First-principles data

1. trigonal Co7SnAl4 (space group P-3m1): PBEsol transverse speed of sound in a polycrystal 3.066 km/s, elastic Debye temperature 446.9 K